* monoclinic Rb2SrPuO4 (P2/m): r2SCAN+U average Bader volume of Rb 24.6 Å^3, average Bader volume of Sr 17.0 Å^3, average Bader volume of Pu 17.0 Å^3, average Bader volume of O 16.3 Å^3
* bcc hafnium metal: DFT-r2SCAN average Bader volume of Hf 22.2 Å^3
* monoclinic PdIBr (P21/c): r2SCAN+rVV10 average Bader volume of Pd 18.4 Å^3, average Bader volume of I 36.1 Å^3, average Bader volume of Br 31.7 Å^3
* tetragonal ordered Ti2Ga2.5Al0.5 (P4/m): DFT-r2SCAN average Bader volume of Ti 11.8 Å^3, average Bader volume of Ga 18.8 Å^3, average Bader volume of Al 14.9 Å^3
* orthorhombic RbLa2AuS4 (Cmcm): r2SCAN+rVV10 average Bader volume of Rb 26.7 Å^3, average Bader volume of La 21.1 Å^3, average Bader volume of Au 23.5 Å^3, average Bader volume of S 30.7 Å^3
* TaMo (Pm-3m): DFT-r2SCAN average Bader volume of Ta 15.5 Å^3, average Bader volume of Mo 17.8 Å^3
* Bi5Sn2O12 (C2/m): DFT-r2SCAN average Bader volume of Bi 18.2 Å^3, average Bader volume of Sn 10.0 Å^3, average Bader volume of O 14.5 Å^3
* RuZn5 (Immm): DFT-r2SCAN average Bader volume of Ru 17.8 Å^3, average Bader volume of Zn 12.7 Å^3
* trigonal SrGaNpO6 (P-31c): DFT-r2SCAN average Bader volume of Sr 17.7 Å^3, average Bader volume of Ga 7.0 Å^3, average Bader volume of Np 13.3 Å^3, average Bader volume of O 15.5 Å^3
* monoclinic CaLaCrSnO6 (Pc): r2SCAN+U average Bader volume of Ca 11.7 Å^3, average Bader volume of La 17.3 Å^3, average Bader volume of Cr 7.7 Å^3, average Bader volume of Sn 9.5 Å^3, average Bader volume of O 12.7 Å^3
* orthorhombic LaCo4Al (Cmmm): DFT-r2SCAN average Bader volume of La 20.3 Å^3, average Bader volume of Co 14.9 Å^3, average Bader volume of Al 12.9 Å^3
* Cd3SeS2 (Fdd2): r2SCAN+rVV10 average Bader volume of Cd 21.0 Å^3, average Bader volume of Se 33.9 Å^3, average Bader volume of S 29.7 Å^3
* monoclinic Cs2SrCu2I6 (C2/m): r2SCAN+rVV10 average Bader volume of Cs 43.3 Å^3, average Bader volume of Sr 20.1 Å^3, average Bader volume of Cu 17.2 Å^3, average Bader volume of I 53.2 Å^3
* monoclinic Y6Te3Se2S (C2/m): r2SCAN+rVV10 average Bader volume of Y 16.6 Å^3, average Bader volume of Te 39.5 Å^3, average Bader volume of Se 31.5 Å^3, average Bader volume of S 28.3 Å^3
* CaTaGe3 (P63/mmc): DFT-r2SCAN average Bader volume of Ca 14.0 Å^3, average Bader volume of Ta 16.4 Å^3, average Bader volume of Ge 23.6 Å^3
* orthorhombic Mg2Pt5Ga (Pbam): DFT-r2SCAN average Bader volume of Mg 4.9 Å^3, average Bader volume of Pt 19.8 Å^3, average Bader volume of Ga 11.1 Å^3
* rhombohedral FeCu4 (R-3m): DFT-r2SCAN average Bader volume of Fe 11.6 Å^3, average Bader volume of Cu 11.6 Å^3
* tetragonal PtCu2Au (P4/mmm): DFT-r2SCAN average Bader volume of Pt 17.7 Å^3, average Bader volume of Cu 10.4 Å^3, average Bader volume of Au 17.2 Å^3
* monoclinic HS2IO8 (P21/c): r2SCAN+rVV10 average Bader volume of H 1.3 Å^3, average Bader volume of S 3.7 Å^3, average Bader volume of I 23.8 Å^3, average Bader volume of O 15.7 Å^3
* orthorhombic K2BO2(OH) (Pnma): DFT-r2SCAN average Bader volume of K 19.7 Å^3, average Bader volume of H 1.4 Å^3, average Bader volume of B 1.9 Å^3, average Bader volume of O 18.4 Å^3
* orthorhombic CuAuIn (Imma): DFT-r2SCAN average Bader volume of Cu 13.0 Å^3, average Bader volume of Au 20.3 Å^3, average Bader volume of In 18.8 Å^3
* RaZnS2 (Cmcm): r2SCAN+rVV10 average Bader volume of Ra 29.6 Å^3, average Bader volume of Zn 13.3 Å^3, average Bader volume of S 29.8 Å^3
* hexagonal Nb2PtZn3 (P63/mmc): DFT-r2SCAN average Bader volume of Nb 15.9 Å^3, average Bader volume of Pt 20.7 Å^3, average Bader volume of Zn 12.6 Å^3
* monoclinic Rh4Sn3Bi (Pm): DFT-r2SCAN average Bader volume of Rh 19.1 Å^3, average Bader volume of Sn 18.5 Å^3, average Bader volume of Bi 21.5 Å^3
* La2Cu4AgAl3 (P-4m2): DFT-r2SCAN average Bader volume of La 22.4 Å^3, average Bader volume of Cu 21.3 Å^3, average Bader volume of Ag 20.9 Å^3, average Bader volume of Al 13.1 Å^3
* cubic NbFe4Sn (F-43m): DFT-r2SCAN average Bader volume of Nb 15.2 Å^3, average Bader volume of Fe 12.6 Å^3, average Bader volume of Sn 19.0 Å^3
* Pt3Ge4 (C2/m): DFT-r2SCAN average Bader volume of Pt 20.0 Å^3, average Bader volume of Ge 15.7 Å^3
* La3BO3N2 (Pnma): DFT-r2SCAN average Bader volume of La 18.3 Å^3, average Bader volume of B 2.2 Å^3, average Bader volume of O 13.8 Å^3, average Bader volume of N 15.7 Å^3
* monoclinic C2H9Cl2NNiO4 (P21): r2SCAN+U+rVV10 average Bader volume of N 12.3 Å^3, average Bader volume of H 2.9 Å^3, average Bader volume of Ni 9.3 Å^3, average Bader volume of C 6.5 Å^3, average Bader volume of O 15.4 Å^3, average Bader volume of Cl 28.8 Å^3
* monoclinic Y2ScZrAs4 (P2/m): DFT-r2SCAN average Bader volume of Y 15.3 Å^3, average Bader volume of Sc 11.3 Å^3, average Bader volume of Zr 14.7 Å^3, average Bader volume of As 30.6 Å^3
* La8Co2S (C2/m): DFT-r2SCAN average Bader volume of La 32.4 Å^3, average Bader volume of Co 27.0 Å^3, average Bader volume of S 26.5 Å^3
* monoclinic ZnCr3O(PO4)3 (P21/m): r2SCAN+U average Bader volume of Zn 11.1 Å^3, average Bader volume of Cr 8.1 Å^3, average Bader volume of P 2.8 Å^3, average Bader volume of O 14.3 Å^3